DFT results

[MACE-MPA-0 (machine-learned potential)] orthorhombic TaMoN₂ (Pmm2, no. 25): formation energy per atom = -0.7 eV/atom
[PBEsol] monoclinic Au₂SbSn (Pm, no. 6): density of states within about 0.2 eV of the Fermi energy = 0.416 states/eV per atom, mean carrier speed at the Fermi energy = 10.19 10⁵ m/s, G_Hill = 21.51 GPa, Young's modulus (Voigt–Reuss–Hill average) = 60.08 GPa, direction-averaged Drude plasma frequency = 7.926 eV, ⟨ρλ⟩ (orientational average) = 9.013 10⁻¹⁶ Ω m²
[PET-MAD-S 1.6 (machine-learned potential)] hexagonal TiVAlN (P6̄m2, no. 187): cell volume per atom = 12 Å^3/atom
[r²SCAN+SOC] YRu2In2C (P4/mmm): cell volume per atom = 18 Å^3/atom